Simulation summary

Compound & Case & Theory & Remark & Result \\
\hline
amorphous Si2N2O & reaction Si-N + HBr → Si-Br + H-N of one molecule with one Si-N bond, at one 1.72 Å bond picked for a low transition state, with the attacked Si bonded to 1 O and 3 N, and the leaving N to 3 Si at angles of 87° and 122° to the bond & transition-state theory on r2SCAN+rVV10 & not checked against measurements; a learned potential made the glass; the highest of 2 saddles; the attacked bond doesn't fully break; no tunnelling or back reaction & log10 prefactor (s⁻¹, incl. ZPE term, 25 °C) 13.6; log10(k/s⁻¹) at 400 °C, with the molecule already next to the bond 11.5; log₁₀ of the pseudo-first-order rate constant per bond in s⁻¹, in equilibrium with gas at 1 bar and 400 °C -0.1; log10 prefactor (s⁻¹, incl. ZPE term, 400 °C) 13.0; log10(k/s⁻¹) at 900 °C, with the molecule already next to the bond 12.0; log₁₀ of the pseudo-first-order rate constant per bond in s⁻¹, in equilibrium with gas at 1 bar and 900 °C 2.1 \\
glassy TiO$_2$ & reaction Ti-O + H2 → Ti-H + H-O of one molecule with one Ti-O bond, one typical site: 2.22 Å bond, attacked Ti with 6 O neighbors, leaving O with 4 Ti neighbors, angles to the bond 101°, 109° and 141° & transition-state theory on r2SCAN+rVV10 & not checked against measurements; a learned potential made the glass; other bonds change too; reducing the cations instead may be far more favourable; no tunnelling or back reaction & log10 prefactor (s⁻¹, incl. ZPE term, 25 °C) 13.1; log10 prefactor (s⁻¹, incl. ZPE term, 400 °C) 12.7; log10 prefactor (s⁻¹, incl. ZPE term, 900 °C) 12.5 \\
Si-rich hydrogenated amorphous silicon nitride (a-SiN:H, 13 at.% H, Si$_{52}$N$_{56}$H$_{16}$ supercell) & reaction Si-Si + HF → Si-F + H-Si of one molecule with one Si-Si bond, for cleavage of one 2.6 Å bond chosen for its low TS energy, with attack on Si bound to 2 N and 2 Si, the leaving-group Si joined to 1 N and 3 Si at 109°, 112° and 126° to the cleaved bond & transition-state theory on r2SCAN+rVV10 & not checked against measurements; the glass is a bond-switching model; no tunnelling or back reaction & log10 prefactor (s⁻¹, incl. ZPE term, 900 °C) 12.8 \\
fluorosilicate glass (SiOF) with 7 atomic percent fluorine (model composition Si$_{36}$F$_8$O$_{68}$) & reaction Si-F + HF → Si-F + HF of one molecule with one Si-F bond, at one Si–F bond of length 1.59 Å chosen for an energetically low product, with nearest neighbours 1 F and 3 O for the attacked atom and 1 Si for the leaving atom & transition-state theory on r2SCAN+rVV10 & not checked against measurements; the glass is a bond-switching model; no tunnelling or back reaction & log10 prefactor (s⁻¹, incl. ZPE term, 900 °C) 12.2 \\
amorphous SiOCN with 11% H (modelled as Si40O40N18C10H14) & reaction Si-C + H2 → Si-H + H-C of one molecule with one Si-C bond, at one 1.98 Å bond picked for a low product, with the attacked Si bonded to 3 O and 1 C, and the leaving C to 2 H and 2 Si at angles of 101°, 102° and 140° to the bond & transition-state theory on r2SCAN+rVV10 & not checked against measurements; the glass is a bond-switching model; other bonds change too; no tunnelling or back reaction & log10 prefactor (s⁻¹, incl. ZPE term, 25 °C) 9.3; log10(k/s⁻¹) at 400 °C, with the molecule already next to the bond -6.5; log₁₀ of the pseudo-first-order rate constant per bond in s⁻¹, in equilibrium with gas at 1 bar and 400 °C -8.7; log10 prefactor (s⁻¹, incl. ZPE term, 400 °C) 9.3; log10(k/s⁻¹) at 900 °C, with the molecule already next to the bond 0.1; log₁₀ of the pseudo-first-order rate constant per bond in s⁻¹, in equilibrium with gas at 1 bar and 900 °C -2.1 \\
non-crystalline SiO$_2$ with 1 mol of OH per 6 mol of Si (simulation cell Si$_{36}$O$_{75}$H$_6$) & reaction Si-OH + H2O → Si-OH + H2O of one molecule with one Si-OH bond, r(Si–O) = 1.62 Å, θ(Si–O–H) = 114°, one bond selected for low E$_{TS}$, attacked Si CN = 4 (O), leaving O CN = 1 (H) + 1 (Si) & transition-state theory on r2SCAN+rVV10 & not checked against measurements; the glass is a bond-switching model; the highest of 2 saddles; no tunnelling or back reaction & log10 prefactor (s⁻¹, incl. ZPE term, 25 °C) 13.7; log10(k/s⁻¹) at 400 °C, with the molecule already next to the bond 1.7; log₁₀ of the pseudo-first-order rate constant per bond in s⁻¹, in equilibrium with gas at 1 bar and 400 °C -0.1; log10 prefactor (s⁻¹, incl. ZPE term, 400 °C) 12.7; log10(k/s⁻¹) at 900 °C, with the molecule already next to the bond 6.1; log₁₀ of the pseudo-first-order rate constant per bond in s⁻¹, in equilibrium with gas at 1 bar and 900 °C 2.0 \\
organosilicate glass (SiCOH) with two methyl groups to three Si (modelled as Si27C18O45H54) & reaction Si-CH3 + HCl → Si-Cl + CH4 of one molecule with one Si-CH3 bond, at one 1.84 Å bond picked as typical, with the attacked Si bonded to 3 O and 1 C, and the leaving C to 3 H and 1 Si at angles of 111°, 111° and 111° to the bond & transition-state theory on r2SCAN+rVV10 & not checked against measurements; the glass is a bond-switching model; no tunnelling or back reaction & log10 prefactor (s⁻¹, incl. ZPE term, 25 °C) 13.0; log10(k/s⁻¹) at 400 °C, with the molecule already next to the bond -1.5; log₁₀ of the pseudo-first-order rate constant per bond in s⁻¹, in equilibrium with gas at 1 bar and 400 °C -7.1; log10 prefactor (s⁻¹, incl. ZPE term, 400 °C) 12.9; log10(k/s⁻¹) at 900 °C, with the molecule already next to the bond 4.6; log₁₀ of the pseudo-first-order rate constant per bond in s⁻¹, in equilibrium with gas at 1 bar and 900 °C -1.6 \\
glassy SiO$_2$ & reaction Si-O + HF → Si-F + H-O of one molecule with one Si-O bond, a single typical 1.63 Å bond between the attacked Si (bound to 4 O) and the leaving O (bound to 2 Si, bond angle 128°) & transition-state theory on r2SCAN+rVV10 & not checked against measurements; a learned potential made the glass; no tunnelling or back reaction & log10 prefactor (s⁻¹, incl. ZPE term, 900 °C) 11.7 \\
hydrogenated amorphous silicon carbonitride (SiCN:H) with 39% H (modelled as Si36N22C28H54) & reaction Si-C + NH3 → Si-NH2 + H-C of one molecule with one Si-C bond, at one 1.92 Å bond picked for a low transition state, with the attacked Si bonded to 2 N and 2 C, and the leaving C to 1 H and 3 Si at angles of 93°, 102° and 146° to the bond & transition-state theory on r2SCAN+rVV10 & not checked against measurements; the glass is a bond-switching model; no tunnelling or back reaction & log10 prefactor (s⁻¹, incl. ZPE term, 900 °C) 10.5 \\
amorphous carbon-doped silicon oxide (SiCOH) with a methyl/Si molar ratio of one third (represented by Si$_{30}$C$_{10}$O$_{55}$H$_{30}$) & reaction Si-CH3 + HCl → Si-Cl + CH4 of one molecule with one Si-CH3 bond, attack at the Si of one SiO3C1 unit, 1.84 Å bond picked for low saddle-point energy, leaving C attached to 3 H and 1 Si at 110°, 111° and 112° to this bond & transition-state theory on r2SCAN+rVV10 & not checked against measurements; the glass is a bond-switching model; no tunnelling or back reaction & log10 prefactor (s⁻¹, incl. ZPE term, 900 °C) 11.7 \\
glassy MgSiO$_3$ & reaction Si-O + HF → Si-F + H-O of one molecule with one Si-O bond, at one typical 1.61 Å bond of the attacked SiO4 unit, leaving O shared by 2 Si and 1 Mg, its other bonds at 126° and 130° to this one & transition-state theory on r2SCAN+rVV10 & not checked against measurements; a learned potential made the glass; other bonds change too; includes the molecule's move from another atom, where it may react more easily; the attacked bond doesn't fully break; a higher saddle may lie on the way; no tunnelling or back reaction & log10 prefactor (s⁻¹, incl. ZPE term, 25 °C) 12.3; log10 prefactor (s⁻¹, incl. ZPE term, 400 °C) 12.9; log10 prefactor (s⁻¹, incl. ZPE term, 900 °C) 13.1 \\
PSG with a cation fraction P/(P + Si) of 1/9 (model Si$_{32}$P$_4$O$_{74}$) & reaction P=O + H2O → P(OH)-OH of one molecule with one P=O bond, at one 1.45 Å bond picked for a low transition state and for a low product, with the attacked P bonded to 4 O, and the double bond's O to 1 P & transition-state theory on r2SCAN+rVV10 & not checked against measurements; the glass is a bond-switching model; no tunnelling or back reaction & log10 prefactor (s⁻¹, incl. ZPE term, 900 °C) 13.1 \\
borophosphosilicate glass with three B and two P to 14 Si (modelled as Si28B6P4O75) & reaction B-O + HF → B-F + H-O of one molecule with one B-O bond, at one 1.37 Å bond picked for a low transition state, with the attacked B bonded to 3 O, and the leaving O to 1 B and 1 Si at an angle of 127° to the bond & transition-state theory on r2SCAN+rVV10 & not checked against measurements; the glass is a bond-switching model; no tunnelling or back reaction & log10 prefactor (s⁻¹, incl. ZPE term, 900 °C) 12.1 \\
amorphous SiBCN with 8% H (modelled as Si28B24N54C8H10) & reaction Si-N + NH3 → Si-NH2 + H-N of one molecule with one Si-N bond, at one 1.75 Å bond picked as typical, with the attacked Si bonded to 4 N, and the leaving N to 3 Si at angles of 99° and 125° to the bond & transition-state theory on r2SCAN+rVV10 & not checked against measurements; the glass is a bond-switching model; the attacked bond doesn't fully break; no tunnelling or back reaction & log10 prefactor (s⁻¹, incl. ZPE term, 25 °C) 11.2; log10 prefactor (s⁻¹, incl. ZPE term, 400 °C) 10.5; log10 prefactor (s⁻¹, incl. ZPE term, 900 °C) 10.3 \\
a-SiC:H with 42 at.% H (modeled as Si$_{40}$C$_{44}$H$_{60}$) & reaction Si-CH3 + HF → Si-F + CH4 of one molecule with one Si-CH3 bond, local environment of one bond selected as typical: 1.88 Å long, 1 H and 3 C on the attacked Si, 3 H and 1 Si on the outgoing C, whose other bonds lie at 109°, 111° and 115° to it & transition-state theory on r2SCAN+rVV10 & not checked against measurements; the glass is a bond-switching model; no tunnelling or back reaction & log10 prefactor (s⁻¹, incl. ZPE term, 25 °C) 14.1; log10(k/s⁻¹) at 400 °C, with the molecule already next to the bond 3.6; log₁₀ of the pseudo-first-order rate constant per bond in s⁻¹, in equilibrium with gas at 1 bar and 400 °C -5.0; log10 prefactor (s⁻¹, incl. ZPE term, 400 °C) 13.6; log10(k/s⁻¹) at 900 °C, with the molecule already next to the bond 7.7; log₁₀ of the pseudo-first-order rate constant per bond in s⁻¹, in equilibrium with gas at 1 bar and 900 °C -0.2 \\
organosilicate glass (SiCOH) with one methyl group to each Si (modelled as Si22C22O33H66) & reaction Si-CH3 + H2 → Si-H + CH4 of one molecule with one Si-CH3 bond, at one 1.84 Å bond picked as typical, with the attacked Si bonded to 3 O and 1 C, and the leaving C to 3 H and 1 Si at angles of 110°, 111° and 113° to the bond & transition-state theory on r2SCAN+rVV10 & not checked against measurements; the glass is a bond-switching model; other bonds change too; no tunnelling or back reaction & log10 prefactor (s⁻¹, incl. ZPE term, 900 °C) 11.1 \\